Computed values

Calculations on Cu<sub>4</sub>BP (space group No. 123) with mBEEF yield a density of states within about 0.2 eV of the Fermi level of 0.393 states/eV per atom.
Calculations on LaHI<sub>2</sub> (space group No. 160) with rVV10 yield a bulk modulus of 26 GPa.
With r²SCAN, we obtain for MnZrCa<sub>2</sub>O<sub>6</sub> (space group No. 225) (remark: not the ground state) a magnetic moment of 0.30 μB per atom.
With r²SCAN+D3(BJ), we obtain for Al<sub>2</sub>AgCuC<sub>2</sub>O<sub>2</sub>Cl<sub>8</sub> (space group No. 1) a mean distance from Ag to its nearest neighbour of 2.052 Å.
With GGA-PBEsol, we obtain for NiFe<sub>2</sub>Mn (space group No. 139) (remark: doubtful; without LO-TO splitting) a highest zone-center phonon of 279 cm⁻¹.
Calculations on PtNi<sub>2</sub>B<sub>3</sub> (space group No. 12) with OFR2 yield a formation energy of -0.15 eV per atom.
With r²SCAN, we obtain for SiSn (space group No. 156) a volume of 27.2 Å³ per atom.
With optB88-vdW, we obtain for GaTi<sub>3</sub>B (space group No. 221) a lowest optical phonon at the zone centre (negative if imaginary) of 144.0 cm⁻¹.
Calculations on Pt<sub>6</sub>VTa (space group No. 65) ((001) in-plane biaxial strain of +2.4%, no out-of-plane cell relaxation) with GGA-PBEsol yield a density of states within about 0.2 eV of the Fermi level of 0.637 states/eV per atom, a spin polarisation near the Fermi level of 21.90 %, a largest spin moment on one atom of 0.853 μB, an energy relative to the unstrained cell of 33.36 meV/atom and a mean in-plane stress, positive in tension of 13.91 GPa.
With r²SCAN+D3(BJ), we obtain for Sn3Se4Te2 (space group P-3m1) (+1.6% uniaxial strain along [11-20]) (remark: without LO-TO splitting) a highest zone-center phonon of 241 cm⁻¹.
With BLYP, we obtain for Co<sub>2</sub>ZrAs<sub>2</sub> (space group No. 139) (in the ZrCo<sub>2</sub>P<sub>2</sub> lattice) a magnetic moment of 0.22 μB per atom.
Experiment gives WMoC2 (hexagonal, P-6m2) a band gap of 0 eV (a metal, no gap). Calculations on WMoC<sub>2</sub> (space group No. 2) with LDA (VWN) yield a calculated band gap of 0.00 eV.